First-principles data

Formula & Space group & Theory & Remark & Net magnetic moment [μB/atom] \\
\hline
SrCdHf$_2$O$_6$ & R-3 & r2SCAN meta-GGA & - & 0.00 \\
Au$_{2}$SiS$_{3}$ & P-1 & r2SCAN meta-GGA & - & 0.00 \\
LiGaS2 & I-42d & r2SCAN meta-GGA & - & 0.00 \\
Ir$_{4}$CuSr$_{5}$O$_{18}$ & P1 & r2SCAN meta-GGA & - & 0.00 \\
CuAl3PN5 & P21 & r2SCAN+rVV10 & - & 0.00 \\
Ti$_{3}$Zr$_{4}$Ge$_{2}$C$_{6}$ & P6$_{3}$/mmc & r2SCAN meta-GGA & - & 0.00 \\
Hg$_{2}$W$_{8}$V$_{4}$Ti & C2/m & r2SCAN meta-GGA & - & 0.00 \\
Ba$_{2}$Zr$_{9}$C$_{6}$Bi$_{4}$ & R-3 & r2SCAN meta-GGA & the magnetic order is undecided & 0.07 \\